Calculated properties

formula  symmetry  system  functional  remark  result
CdZn3Se2Te2  Pmm2  -  Stillinger-Weber (force field)  -  shear modulus (VRH average) 25.06 GPa; VRH Young's modulus 65.93 GPa; Poisson's ratio (Voigt–Reuss–Hill average) 0.315; longitudinal acoustic velocity (polycrystalline average) 4.070 km s⁻¹; shear sound speed (polycrystalline) 2.114 km s⁻¹; Debye temperature (elastic) 235.6 K
TiMoAuAl5  Pmm2  -  PET-MAD-S 1.6 (machine-learned potential)  -  shear modulus (VRH average) 83.95 GPa; VRH Young's modulus 206.4 GPa; Poisson's ratio (Voigt–Reuss–Hill average) 0.229; longitudinal acoustic velocity (polycrystalline average) 6.097 km s⁻¹; shear sound speed (polycrystalline) 3.615 km s⁻¹; Debye temperature (elastic) 479.4 K
CrCo$_{5}$  P4/mmm, No. 123  -  MEAM (force field)  -  shear modulus (VRH average) 71.42 GPa; VRH Young's modulus 191.0 GPa; stiffness matrix element C11 319.4 GPa; stiffness matrix element C12 111.7 GPa; stiffness matrix element C13 159.1 GPa; stiffness matrix element C33 258.5 GPa
YCoC  P4$_{2}$/mmc, No. 131  -  HSE12s  doubtful  shear modulus (VRH average) 60.61 GPa; VRH Young's modulus 156.2 GPa; stiffness matrix element C11 297.6 GPa; stiffness matrix element C12 44.55 GPa; stiffness matrix element C13 56.93 GPa; stiffness matrix element C33 206.0 GPa
Ni$_{5}$Cu$_{3}$  Cmmm, No. 65  -  MACE-MPA-0 (machine-learned potential)  -  shear modulus (VRH average) 73.29 GPa; VRH Young's modulus 192.0 GPa; Poisson's ratio (Voigt–Reuss–Hill average) 0.310; longitudinal acoustic velocity (polycrystalline average) 5.472 km s⁻¹; shear sound speed (polycrystalline) 2.872 km s⁻¹; Debye temperature (elastic) 426.1 K
Ru7Mo3  P-6m2  -  PET-OMat-S (machine-learned potential)  -  shear modulus (VRH average) 119.9 GPa; VRH Young's modulus 313.2 GPa; stiffness matrix element C11 423.1 GPa; stiffness matrix element C12 215.0 GPa; stiffness matrix element C13 164.2 GPa; stiffness matrix element C33 497.3 GPa
CsCaBiBr$_{6}$  P$\bar{3}$1m, No. 162  -  PET-OMAD-S (machine-learned potential)  -  shear modulus (VRH average) 2.89 GPa; VRH Young's modulus 7.69 GPa; maximum zone-centre phonon frequency ω$_{max}$ of the modelled cell 253.1 cm⁻¹; relative energy vs. P312 ordering 54.04 meV/atom; Poisson's ratio (Voigt–Reuss–Hill average) 0.330
ZnAl$_{2}$SnO$_{6}$  R3, No. 146  R3 atomic arrangement with 77% mixed pairs  rigid-ion Morse (force field)  -  shear modulus (VRH average) 93.75 GPa; VRH Young's modulus 245.3 GPa; stiffness matrix element C11 376.7 GPa; stiffness matrix element C12 157.8 GPa; stiffness matrix element C13 122.3 GPa; stiffness matrix element C33 364.6 GPa
Li$_{2}$SnI$_{4}$  P1, No. 1  P1 atomic arrangement with 62% mixed pairs  PET-OMAD-S+D3(BJ) (machine-learned potential)  -  shear modulus (VRH average) 8.53 GPa; VRH Young's modulus 22.53 GPa; maximum zone-centre phonon frequency ω$_{max}$ of the modelled cell 274.9 cm⁻¹; relative energy vs. C2/m ordering 0.454 meV/atom; Poisson's ratio (Voigt–Reuss–Hill average) 0.321; longitudinal acoustic velocity (polycrystalline average) 2.536 km s⁻¹
NbRuCoPt  Pmmm  -  PET-OMat-S (machine-learned potential)  -  shear modulus (VRH average) 137.2 GPa; VRH Young's modulus 343.3 GPa; Poisson's ratio (Voigt–Reuss–Hill average) 0.252; longitudinal acoustic velocity (polycrystalline average) 5.642 km s⁻¹; shear sound speed (polycrystalline) 3.251 km s⁻¹; Debye temperature (elastic) 442.4 K
SrCdGeSe4  #40  -  PET-OMat-S (machine-learned potential)  -  shear modulus (VRH average) 14.04 GPa; VRH Young's modulus 36.15 GPa; Poisson's ratio (Voigt–Reuss–Hill average) 0.288; longitudinal acoustic velocity (polycrystalline average) 3.139 km s⁻¹; shear sound speed (polycrystalline) 1.714 km s⁻¹; Debye temperature (elastic) 184.8 K
Ta$_{2}$CoIrSi$_{2}$  P$\bar{4}$m2, No. 115  -  SevenNet-0 (machine-learned potential)  -  shear modulus (VRH average) 30.74 GPa; VRH Young's modulus 87.72 GPa; stiffness matrix element C11 222.4 GPa; stiffness matrix element C12 187.0 GPa; stiffness matrix element C13 178.1 GPa; stiffness matrix element C33 269.6 GPa